ZrTiO4 (P-4m2); PBEsol (remark: doubtful); electron band mass 1.00 m_0
Ti2PtNiSi4 (Pm); PET-OMat-S (machine-learned potential) (remark: without LO-TO splitting); highest-frequency Γ mode without LO–TO splitting 384 cm⁻¹
WTiO4 (Cmmm), biaxial ε∥ = +3%, (010) plane; r2SCAN; mean atomic volume 11.3 A^3/atom
Pb2SnTiO6 (Fm-3m); r2SCAN (remark: doubtful: it includes the strain energy of another functional's geometry); enthalpy of formation -2.07 eV per atom
TaV3O8 (Amm2), -0.5% axial strain in the [010] direction; PBEsol; longest V bond length in the first coordination shell 2.025 Å; average strain perpendicular to the loading direction 0.216 %
Ge2SiN4 (P21/m), +1% uniaxial strain along [100]; PBEsol; cell parameter a 7.992 Å; length of lattice vector b 3.031 Å; c lattice constant 7.936 Å; density 4.569 g/cm³; mean nearest-neighbour (NN) spacing 1.786 Å; shortest Si nearest-neighbour distance 1.735 Å
Hg2AsI (P3m1); PW91; density of states N(E) averaged over approximately EF ± 0.2 eV 0.285 states/eV per atom; Fermi-surface average of vF 6.071 10⁵ m/s
Y2MnC4 (Ibam); PBE; cell parameter a 7.561 Å; length of lattice vector b 9.598 Å; c lattice constant 5.046 Å